{"formula": "YZnIn2", "sg": "#123", "case": "substitutional lanthanum on the yttrium site, 1 of 8 replaced", "xc": "WC", "D(E) averaged from about 0.4 eV below to about 0.4 eV above E_F [states/eV per atom]": 0.407}
{"formula": "La2Pt8P", "sg": "#8", "case": "neutral platinum antisite on the lanthanum site, cell size N_atoms = 33", "xc": "HSE06", "D(E) averaged from about 0.4 eV below to about 0.4 eV above E_F [states/eV per atom]": 0.373}
{"formula": "Ta2CoIrGe2", "sg": "Cmm2", "xc": "HSE06", "remark": "doubtful: the average over energy may be far from the value at the Fermi level itself, and can even change the other way", "D(E) averaged from about 0.4 eV below to about 0.4 eV above E_F [states/eV per atom]": 0.278}
{"formula": "ZnAl", "sg": "#129", "case": "neutral aluminum antisite on the zinc site, cell size N_atoms = 32", "xc": "r2SCAN", "remark": "doubtful", "D(E) averaged from about 0.4 eV below to about 0.4 eV above E_F [states/eV per atom]": 0.325}
{"formula": "FeCo4", "sg": "#164", "xc": "HSE06", "D(E) averaged from about 0.4 eV below to about 0.4 eV above E_F [states/eV per atom]": 0.438, "spin polarisation near the Fermi level [%]": -50.70, "max. atomic spin moment m_s [Bohr magnetons]": 3.117}
{"formula": "Co5B2Si", "sg": "#69", "xc": "LDA", "D(E) averaged from about 0.4 eV below to about 0.4 eV above E_F [states/eV per atom]": 1.103, "spin polarisation near the Fermi level [%]": -16.90, "max. atomic spin moment m_s [Bohr magnetons]": 0.381}
{"formula": "Mg3Zr", "sg": "#194", "case": "neutral vacant magnesium site, cell size N_atoms = 24", "xc": "BEEF-vdW", "D(E) averaged from about 0.4 eV below to about 0.4 eV above E_F [states/eV per atom]": 0.762}
{"formula": "FePt4Pd4", "sg": "#139", "xc": "PBEsol", "D(E) averaged from about 0.4 eV below to about 0.4 eV above E_F [states/eV per atom]": 1.111, "spin polarisation near the Fermi level [%]": -8.37, "max. atomic spin moment m_s [Bohr magnetons]": 3.214}
{"formula": "ScCu9In2", "sg": "#12", "xc": "LDA", "D(E) averaged from about 0.4 eV below to about 0.4 eV above E_F [states/eV per atom]": 0.474}
{"formula": "Pd5SnSe", "sg": "#123", "case": "neutral vacant palladium site (12-fold site), cell size N_atoms = 28", "xc": "mBEEF", "D(E) averaged from about 0.4 eV below to about 0.4 eV above E_F [states/eV per atom]": 0.570}
{"formula": "Pd4CrCu11", "sg": "#40", "case": "distant dopant pair", "xc": "r2SCAN", "D(E) averaged from about 0.4 eV below to about 0.4 eV above E_F [states/eV per atom]": 0.386, "energy of the pair relative to the two isolated defects [eV]": -0.014}
{"formula": "Mo3VSe3Te5", "sg": "#156", "xc": "TASK", "D(E) averaged from about 0.4 eV below to about 0.4 eV above E_F [states/eV per atom]": 0.135, "spin polarisation near the Fermi level [%]": 39.63, "max. atomic spin moment m_s [Bohr magnetons]": 1.686}
{"formula": "Ni8B3C", "sg": "#89", "xc": "SCAN", "D(E) averaged from about 0.4 eV below to about 0.4 eV above E_F [states/eV per atom]": 0.595}
{"formula": "FeCo2", "sg": "#160", "case": "substitutional manganese on the cobalt site (16-fold site), 1 of 16 replaced", "xc": "HSE06", "D(E) averaged from about 0.4 eV below to about 0.4 eV above E_F [states/eV per atom]": 0.321, "spin polarisation near the Fermi level [%]": -39.20, "total spin moment per cell [Bohr magnetons]": 55.83, "max. atomic spin moment m_s [Bohr magnetons]": 3.892}
{"formula": "RhZn7", "sg": "#225", "case": "neutral interstitial carbon, cell size N_atoms = 32", "xc": "WC", "D(E) averaged from about 0.4 eV below to about 0.4 eV above E_F [states/eV per atom]": 0.297}
{"formula": "Ti9NbZn2", "sg": "#123", "xc": "SG4", "D(E) averaged from about 0.4 eV below to about 0.4 eV above E_F [states/eV per atom]": 1.347}
{"formula": "PdPtSi2", "sg": "#31", "xc": "LDA", "D(E) averaged from about 0.4 eV below to about 0.4 eV above E_F [states/eV per atom]": 0.272}
{"formula": "La2Pt2Pd4B", "sg": "#139", "xc": "PBEsol", "D(E) averaged from about 0.4 eV below to about 0.4 eV above E_F [states/eV per atom]": 0.352}
{"formula": "Mn13Fe3", "sg": "#38", "xc": "HSE06", "remark": "doubtful: it relaxed to a cell whose proportions differ from the given one's by over 8%", "D(E) averaged from about 0.4 eV below to about 0.4 eV above E_F [states/eV per atom]": 0.382, "spin polarisation near the Fermi level [%]": -36.54, "max. atomic spin moment m_s [Bohr magnetons]": 4.374}
{"formula": "δ-Pd2Al3", "sg": "#164", "case": "substitutional rhodium on the aluminum site (6-fold site), 1 of 27 replaced", "xc": "PBEsol", "D(E) averaged from about 0.4 eV below to about 0.4 eV above E_F [states/eV per atom]": 0.333}
{"formula": "CrSi4P4", "sg": "#1", "xc": "LDA", "D(E) averaged from about 0.4 eV below to about 0.4 eV above E_F [states/eV per atom]": 0.222, "spin polarisation near the Fermi level [%]": -86.18, "max. atomic spin moment m_s [Bohr magnetons]": 2.136}
{"formula": "LaTiPO", "sg": "P4/nmm", "case": "Zr substituting for La, 1 in 8", "xc": "AM05", "D(E) averaged from about 0.4 eV below to about 0.4 eV above E_F [states/eV per atom]": 0.541}
{"formula": "TaNb4VC3", "sg": "P3m1", "case": "neutral Ta-on-V antisite, 36-atom cell", "xc": "r2SCAN+SOC", "D(E) averaged from about 0.4 eV below to about 0.4 eV above E_F [states/eV per atom]": 0.389}
{"formula": "CaNi4AsP2", "sg": "#123", "case": "substitutional sulfur on the phosphorus site, 1 of 8 replaced", "xc": "HSE06", "D(E) averaged from about 0.4 eV below to about 0.4 eV above E_F [states/eV per atom]": 0.356}
{"formula": "RuAl6Si2", "sg": "#157", "case": "neutral vacant silicon site, cell size N_atoms = 27", "xc": "PBEsol", "D(E) averaged from about 0.4 eV below to about 0.4 eV above E_F [states/eV per atom]": 0.380}
{"formula": "melanothallite (Cu2OCl2)", "xc": "SCAN", "D(E) averaged from about 0.4 eV below to about 0.4 eV above E_F [states/eV per atom]": 0.680}
{"formula": "Sn5Si4Ge", "sg": "#8", "xc": "AM05", "D(E) averaged from about 0.4 eV below to about 0.4 eV above E_F [states/eV per atom]": 0.086}
{"formula": "Ba3CaSr4Cd8", "sg": "#160", "xc": "HISS", "D(E) averaged from about 0.4 eV below to about 0.4 eV above E_F [states/eV per atom]": 0.728}
{"formula": "Sr2Rh4ZnSn3", "sg": "#115", "case": "substitutional aluminum on the tin site (5-fold site), doped with 16.7% aluminum", "xc": "rev-vdW-DF2", "D(E) averaged from about 0.4 eV below to about 0.4 eV above E_F [states/eV per atom]": 0.476}
{"formula": "Mg12RhIn3", "sg": "P4/mmm", "case": "Pb substituting for In (site 2 of 2), 1 in 6", "xc": "optB88-vdW", "D(E) averaged from about 0.4 eV below to about 0.4 eV above E_F [states/eV per atom]": 0.428}
{"formula": "CaMgGa2", "sg": "#123", "xc": "LDA", "D(E) averaged from about 0.4 eV below to about 0.4 eV above E_F [states/eV per atom]": 0.339}
{"formula": "La2YPt4Ga3", "sg": "#21", "xc": "BEEF-vdW", "D(E) averaged from about 0.4 eV below to about 0.4 eV above E_F [states/eV per atom]": 0.669}